Simulation summary

At the GGA-PBE level, Ta4B3C2 (Cmcm) shows a shear modulus of 209.9 GPa and a Young's modulus of 513 GPa. According to r²SCAN, MgRuIrSb (P4/nmm) has a shear modulus of 65 GPa and a Young's modulus of 175 GPa. According to r²SCAN, K4Re2OCl10 (I4/mmm) has a shear modulus of 10 GPa and a Young's modulus of 24 GPa. According to r2SCAN+rVV10, NaInTe2 (Ibam) has a shear modulus of 8.8 GPa and a Young's modulus of 23.4 GPa. According to GGA-PBE, NaNbB4 (Cmmm) has a shear modulus of 90 GPa and a Young's modulus of 228 GPa. At the r²SCAN level, GaAl(PO4)2 (C2) shows a shear modulus of 27.3 GPa and a Young's modulus of 51 GPa. At the r²SCAN level, LaAsTe (Pnma) shows a shear modulus of 37 GPa and a Young's modulus of 92 GPa. At the r²SCAN level, LaAg (Pnma) shows a shear modulus of 15 GPa and a Young's modulus of 41 GPa. According to GGA-PBE, Ta2CoB2 (P4/mbm) has a shear modulus of 161.9 GPa and a Young's modulus of 405 GPa. According to r2SCAN+rVV10, BaZnAsF (P4/nmm) has a shear modulus of 33 GPa and a Young's modulus of 83 GPa. At the GGA-PBE level, ErPdSn (P-62m) shows a shear modulus of 33 GPa and a Young's modulus of 89 GPa. According to r²SCAN, KCaCu2P2 (P63/mmc) has a shear modulus of 35 GPa and a Young's modulus of 88 GPa. In experiments on Mg2Pb (Fm-3m), the shear modulus is 28.4 GPa (Voigt average from measured stiffnesses) and the Young's modulus is 68.2 GPa. According to r²SCAN, Mg2Pb (Fm-3m) has a shear modulus of 33 GPa and a Young's modulus of 78 GPa. According to r2SCAN+U, BaCeF6 (Cmme) has a shear modulus of 15 GPa and a Young's modulus of 41 GPa. At the r2SCAN+rVV10 level, KAsF6 (R-3) shows a shear modulus of 15 GPa and a Young's modulus of 37 GPa. At the r²SCAN level, ZrIn3 (Pm-3m) shows a shear modulus of 20 GPa and a Young's modulus of 55 GPa.